Calculated properties

1. β-nickel pyrophosphate: r²SCAN+DMFT at 600 K with no U on the anions optical absorption edge of the insulator at α = 5 μm⁻¹ from dynamical mean-field theory 6.0 eV, α<sub>sol</sub> (200 nm film, DMFT) 0.0 %, DMFT-calculated linear absorption coefficient for 633 nm light 0.0 per μm, DMFT reflectance at 633 nm 7 %, E<sub>g</sub> (paramagnetic, DMFT optics) 5.4 eV
2. HfV<sub>2</sub>O<sub>6</sub> (hafnium vanadium oxide) (space group C2/m, No. 12): r²SCAN+DMFT at 600 K with no U on the anions optical absorption edge of the insulator at α = 5 μm⁻¹ from dynamical mean-field theory 4.1 eV, α<sub>sol</sub> (200 nm insulator film, DMFT) 47 %, DMFT-calculated linear absorption coefficient for 633 nm light 4.0 per μm, DMFT reflectance at 633 nm 14 %